H_i near a-SiO2 on β-Ga2O3(-201), 1.6 Å deep in the amorphous SiO2 measured from interface #2, number of bonds: 1 to O for charge +1 e, 1 to Ga for charge -1 e by r2SCAN (remark: one site in one model; a metastable level in HSE06; the H stays a proton, with its electrons on the stack's own atoms; the same calculation in HSE06 missed its lab check) -> thermodynamic transition level ε(0/-1) relative to the β-Ga2O3 VBM 1.09 eV